Q: What does RPBE at r2SCAN's lattice give for the iron–beryllium complex (Fe_{Ga}–Be_{Ga}) in beta-Ga2O3 (net charge 0, Ga site (CN = 6) + Ga site (CN = 4), symmetry C1)?
A: The ⟨d(Be–O)⟩ over 3 O neighbors of the defect Be is 1.618 Å.